DFT results

At the r2SCAN+rVV10 level, tetragonal Cs2 Na1 Ta1 Te4 [I-4, no. 82] shows a D_calc of 4.50 g/cm3 and an E_coh of 3.49 eV/atom. At the PBE level, tetragonal K1 La2 S5 V1 [I4/mcm, no. 140] shows a D_calc of 3.96 g/cm3, an E_coh of 4.99 eV/atom and an electronic DOS g(EF) of 0.42 per eV per atom. According to r2SCAN+rVV10, trigonal O6 Te2 Ti1 [P3, no. 143] has a D_calc of 5.37 g/cm3, a formation energy with respect to competing phases of 55 meV atom⁻¹ and an E_coh of 4.84 eV/atom. At the r2SCAN level, alpha-manganese monoarsenide [P63/mmc, no. 194] shows a D_calc of 6.21 g/cm3, a formation energy with respect to competing phases of -66 meV atom⁻¹, an E_coh of 3.50 eV/atom and an electronic DOS g(EF) of 0.40 per eV per atom. Measurements on it find a density of 6.3 g/cm³. At the r2SCAN+U level, trigonal Mn1 O6 Os2 [P312, no. 149] shows a D_calc of 9.34 g/cm3 and an electronic DOS g(EF) of 0.26 per eV per atom. According to r2SCAN, orthorhombic B2 Ir8 Lu5 Os3 [Amm2, no. 38] has a D_calc of 17.37 g/cm3, a formation energy with respect to competing phases of 30 meV atom⁻¹, an E_coh of 7.14 eV/atom and an electronic DOS g(EF) of 0.62 per eV per atom. At the r2SCAN+rVV10 level, tetragonal I1 Os1 Th1 [P4/nmm, no. 129] shows a D_calc of 10.42 g/cm3, a formation energy with respect to competing phases of 291 meV atom⁻¹, an E_coh of 6.05 eV/atom and an electronic DOS g(EF) of 0.52 per eV per atom. According to r2SCAN, HfTi2Ni9 [P4/mmm] has a D_calc of 9.41 g/cm3, a formation energy with respect to competing phases of 27 meV atom⁻¹, an E_coh of 5.25 eV/atom and an electronic DOS g(EF) of 0.16 per eV per atom. At the r2SCAN level, NiPd3Zn [I4mm] shows a D_calc of 10.72 g/cm3, a formation energy with respect to competing phases of 46 meV atom⁻¹, an E_coh of 3.93 eV/atom and an electronic DOS g(EF) of 0.54 per eV per atom. At the r2SCAN+U level, monoclinic Cl3 Cr1 Tl1 [C2/c, no. 15] shows a D_calc of 4.58 g/cm3 and a formation energy with respect to competing phases of -9 meV atom⁻¹. At the r2SCAN+rVV10 level, monoclinic B8 Hg6 O15 [C2/c, no. 15] shows a D_calc of 6.49 g/cm3, a formation energy with respect to competing phases of 35 meV atom⁻¹ and an E_coh of 5.23 eV/atom. At the r2SCAN+U level, cubic Ac2 Co1 O6 Ti1 [Fm-3m, no. 225] shows a D_calc of 8.58 g/cm3 and a formation energy with respect to competing phases of -37 meV atom⁻¹. According to r2SCAN, cubic Cu2 Hf1 Sc1 [Fm-3m, no. 225] has a D_calc of 8.66 g/cm3, a formation energy with respect to competing phases of 54 meV atom⁻¹, an E_coh of 4.71 eV/atom and an electronic DOS g(EF) of 0.81 per eV per atom. At the r2SCAN level, CoPd [Pm-3m] shows a D_calc of 10.04 g/cm3, a formation energy with respect to competing phases of 91 meV atom⁻¹, an E_coh of 4.34 eV/atom and an electronic DOS g(EF) of 0.66 per eV per atom. According to r2SCAN+rVV10, cubic Rh1 Zn1 [Pm-3m, no. 221] has a D_calc of 10.62 g/cm3, an E_coh of 4.19 eV/atom and an electronic DOS g(EF) of 0.462 per eV per atom. At the r2SCAN level, cubic As6 Ca4 Rh7 [Im-3m, no. 229] shows a D_calc of 7.61 g/cm3, an E_coh of 4.66 eV/atom and an electronic DOS g(EF) of 0.378 per eV per atom.